crystal & system & theory & remark & result \\
\hline
Si-doped monoclinic Hf$_{0.5}$Zr$_{0.5}$O$_{2}$ (P21/c) with 3.12% of cation sites doped and uncompensated O vacancies on 1.56% of O sites & 0 GPa, Zr$_{16}$Hf$_{15}$SiO$_{63}$ quasirandom supercell, single configuration & r²SCAN & not checked against measurements & mean static permittivity (at fixed strain) 18.6; mean optical permittivity 4.87; lowest principal static permittivity (at fixed strain) 15.4; middle principal static permittivity (at fixed strain) 19.2; highest principal static permittivity (at fixed strain) 21.3 \\
tetragonal P42/nmc Hf$_{0.5}$Zr$_{0.5}$O$_{2}$ with Mg substituting 3.12% of the cation sites and charge-compensating vacancies on 1.56% of the O sites & on a (001) polar-phase template at -3% epitaxial strain, in its own energetically favored orientation, one Zr$_{16}$Hf$_{15}$MgO$_{63}$ quasirandom configuration & LDA & the same calculation in r2SCAN+rVV10 missed its lab check & mean static permittivity (at fixed strain) 35.6; static permittivity normal to the film (at fixed strain, with its fourfold axis along the film's normal) 19.5; lowest principal static permittivity (at fixed strain) 19.5; middle principal static permittivity (at fixed strain) 39.9; highest principal static permittivity (at fixed strain) 47.2 \\
P21/c ZrO$_{2}$ co-doped with 12.5% Gd and 6.25% Ce on the cation sublattice, charge-compensated by vacancies on 3.12% of O sites & 0 GPa, Zr$_{26}$Gd$_{4}$Ce$_{2}$O$_{62}$ quasirandom supercell, single configuration & r2SCAN+rVV10 & - & mean static permittivity (at fixed strain) 20.8; lowest principal static permittivity (at fixed strain) 18.5; middle principal static permittivity (at fixed strain) 20.6; highest principal static permittivity (at fixed strain) 23.2 \\
Sc-substituted m-phase Hf$_{0.5}$Zr$_{0.5}$O$_{2}$ (P21/c) with a Sc cation fraction of 6.25% and a compensating O-vacancy fraction of 1.56% & on a (111) polar-phase template at +3% epitaxial strain, in its own energetically favored orientation, one Hf$_{15}$Zr$_{15}$Sc$_{2}$O$_{63}$ quasirandom configuration & r2SCAN+rVV10 & not checked against measurements & mean static permittivity (at fixed strain) 19.6; static permittivity normal to the film (at fixed strain, with its long axis at about 55° to the film's normal, its twofold axis at about 55° to the film's normal and the normal within its obtuse angle) 19.5; mean optical permittivity 4.80; lowest principal static permittivity (at fixed strain) 16.4; middle principal static permittivity (at fixed strain) 20.2; highest principal static permittivity (at fixed strain) 22.3 \\
Ga-substituted m-phase ZrO$_{2}$ (P21/c) with a Ga cation fraction of 6.25% and a compensating O-vacancy fraction of 1.56% & on a (111) polar-phase template at +3% epitaxial strain, in its own energetically favored orientation, one Zr$_{30}$Ga$_{2}$O$_{63}$ quasirandom configuration & r²SCAN & not checked against measurements & mean static permittivity (at fixed strain) 22.6; static permittivity normal to the film (at fixed strain, with its long axis at about 55° to the film's normal, its twofold axis at about 55° to the film's normal and the normal within its obtuse angle) 21.8; mean optical permittivity 4.91; lowest principal static permittivity (at fixed strain) 19.1; middle principal static permittivity (at fixed strain) 22.3; highest principal static permittivity (at fixed strain) 26.6 \\
tetragonal (P42/nmc) ZrO2 with Sm on 6.25% of the cation sites and compensating vacancies on 1.56% of the O sites & stress-free, one quasi-random Zr30Sm2O63 cell & LDA & the same calculation in r2SCAN+rVV10 missed its lab check & mean static permittivity (at fixed strain) 36.0; lowest principal static permittivity (at fixed strain) 24.8; middle principal static permittivity (at fixed strain) 38.4; highest principal static permittivity (at fixed strain) 44.8 \\
coherent periodic TiO$_{2}$/SiO$_{2}$ multilayer in the anatase structure with (100)-oriented layers & 1 and 1 cation planes in turn, stress-free, space group P21/m, the ideal anatase cell's axes, single domain at 0 K and fixed strain & LDA & the same calculation in r2SCAN+rVV10 missed its lab check & mean static permittivity 13.7; static permittivity normal to the layers 14.3; static permittivity along a 14.4; static permittivity along b 15.9; static permittivity along c 10.7 \\
polar o-HfO$_{2}$ with 6.25% of the cations replaced by Ca and 3.12% of the O sites left vacant as compensation & 0 GPa, Hf$_{30}$Ca$_{2}$O$_{62}$ quasirandom supercell, single configuration & LDA & - & mean static permittivity (at fixed strain) 20.9; static permittivity along the long axis a (at fixed strain) 18.8; static permittivity along b (at fixed strain) 21.9; static permittivity along the polar axis c (at fixed strain) 21.8 \\
tetragonal polymorph of Hf$_{0.5}$Zr$_{0.5}$O$_{2}$ (P42/nmc) with tellurium replacing 12.5% of the host cations & 0 GPa, Hf$_{14}$Zr$_{14}$Te$_{4}$O$_{64}$ quasirandom supercell, single configuration & r2SCAN+rVV10 & this method missed its lab check; the tetragonal cell is distorted, and is tetragonal only on average; the cell is held, and may deform if free; functionals disagree widely & mean static permittivity (at fixed strain) 50.5; lowest principal static permittivity (at fixed strain) 26.8; middle principal static permittivity (at fixed strain) 52.8; highest principal static permittivity (at fixed strain) 71.8 \\
tetragonal (P42/nmc) Hf0.5Zr0.5O2 with Sn on 6.25% of the cation sites and uncompensated vacancies on 1.56% of the O sites & stress-free, one quasi-random Hf15Zr15Sn2O63 cell & LDA & the same calculation in r2SCAN+rVV10 missed its lab check & mean static permittivity (at fixed strain) 48.1; lowest principal static permittivity (at fixed strain) 20.3; middle principal static permittivity (at fixed strain) 57.9; highest principal static permittivity (at fixed strain) 66.2 \\
polar o-Hf$_{0.5}$Zr$_{0.5}$O$_{2}$ with 12.5% of the cations replaced by Cr and 3.12% of the O sites left vacant as compensation & 0 GPa, Hf$_{14}$Zr$_{14}$Cr$_{4}$O$_{62}$ quasirandom supercell, single configuration & GGA-PBEsol & - & mean static permittivity (at fixed strain) 24.2; static permittivity along the long axis a (at fixed strain) 20.8; static permittivity along b (at fixed strain) 25.2; static permittivity along the polar axis c (at fixed strain) 26.7 \\
Mg-substituted m-phase ZrO$_{2}$ (P21/c) with a Mg cation fraction of 3.12% and a compensating O-vacancy fraction of 1.56% & on a (001) polar-phase template at +2% epitaxial strain, in its own energetically favored orientation, one Zr$_{31}$MgO$_{63}$ quasirandom configuration & LDA & not checked against measurements & mean static permittivity (at fixed strain) 18.9; static permittivity normal to the film (at fixed strain, with its long axis in the film's plane and its twofold axis in the film's plane) 21.0; mean optical permittivity 5.19; lowest principal static permittivity (at fixed strain) 16.2; middle principal static permittivity (at fixed strain) 19.3; highest principal static permittivity (at fixed strain) 21.1 \\